Simulation summary

cation-deficient wurtzite Zn0.67Mg0.33O with 2.08% of cation sites vacant to compensate Ce on 2.08% of cation sites (fully relaxed, single Zn30Mg16CeO48 SQS) was studied in GGA-PBEsol (remark: the same calculation in r2SCAN+rVV10 missed its lab check), where its optical permittivity perpendicular to c equals 4.17 and its optical permittivity along c equals 4.26.
Within GGA-PBEsol, wurtzite AlN with In on 4.17% of the cation sites and Gd on 4.17% of the cation sites (stress-free, one quasi-random Al44In2Gd2N48 cell) (remark: the same calculation in r2SCAN+rVV10 missed its lab check) is found to have an optical permittivity perpendicular to c of 4.85 and an optical permittivity along c of 5.05.
Within r2SCAN+rVV10, wurtzite-structure Ga0.75Sc0.25N with 8.33% of its cation sites occupied by Y (fully relaxed, single Ga32Sc12Y4N48 SQS) (remark: this method missed its lab check) is found to have an optical permittivity perpendicular to c of 5.84 and an optical permittivity along c of 5.96.
wurtzite-structure GaN with 8.33% of its cation sites occupied by Y ((0001) film, in-plane biaxial strain -1%, a single quasi-random Ga44Y4N48 configuration) was studied in r2SCAN+rVV10 (remark: this method missed its lab check), where its optical permittivity perpendicular to c equals 5.52 and its optical permittivity along c equals 5.73.
wurtzite-structure GaN with 8.33% of its cation sites occupied by La ((0001) film, in-plane biaxial strain -2%, a single quasi-random Ga44La4N48 configuration) was studied in GGA-PBEsol (remark: the same calculation in r2SCAN+rVV10 missed its lab check), where its optical permittivity perpendicular to c equals 6.22 and its optical permittivity along c equals 6.54.
wurtzite AlN with 8.33% Li and 8.33% V on the cation sublattice (fully relaxed, single Al40Li4V4N48 SQS) was studied in HSE (remark: the same calculation in r2SCAN+rVV10 missed its lab check; only r2SCAN+rVV10 found the lowest electronic state), where its optical permittivity perpendicular to c equals 4.85 and its optical permittivity along c equals 5.30.
Within r²SCAN, wurtzite-structure Al0.75Sc0.25N with 2.08% of its cation sites occupied by In (fully relaxed, single Al35Sc12InN48 SQS) (remark: the same calculation in r2SCAN+rVV10 missed its lab check) is found to have an optical permittivity perpendicular to c of 4.82 and an optical permittivity along c of 5.03.
Within GGA-PBEsol, wurtzite AlN with Mg on 8.33% of the cation sites and Hf on 8.33% of the cation sites ((0001) film at +2% biaxial strain, one quasi-random Al40Mg4Hf4N48 cell) (remark: the same calculation in r2SCAN+rVV10 missed its lab check) is found to have an optical permittivity perpendicular to c of 4.93 and an optical permittivity along c of 5.24.
wurtzite-structure AlN with 8.33% of its cation sites occupied by Sc ((0001) film, in-plane biaxial strain -3%, a single quasi-random Al44Sc4N48 configuration) was studied in r2SCAN+rVV10 (remark: this method missed its lab check), where its optical permittivity perpendicular to c equals 4.35 and its optical permittivity along c equals 4.59.
Within r²SCAN, wurtzite AlN with 12.5% In and 12.5% La on the cation sublattice (fully relaxed, single Al36In6La6N48 SQS) (remark: the same calculation in r2SCAN+rVV10 missed its lab check) is found to have an optical permittivity perpendicular to c of 5.20 and an optical permittivity along c of 5.35.
Within LDA, wurtzite GaN with Y on 16.7% of the cation sites ((0001) film at -2% biaxial strain, one quasi-random Ga40Y8N48 cell) (remark: the same calculation in r2SCAN+rVV10 missed its lab check) is found to have an optical permittivity perpendicular to c of 6.03 and an optical permittivity along c of 6.25.
wurtzite-structure GaN with 16.7% of its cation sites occupied by Gd ((0001) film, in-plane biaxial strain +2%, a single quasi-random Ga40Gd8N48 configuration) was studied in r²SCAN (remark: the same calculation in r2SCAN+rVV10 missed its lab check), where its optical permittivity perpendicular to c equals 6.01 and its optical permittivity along c equals 6.00.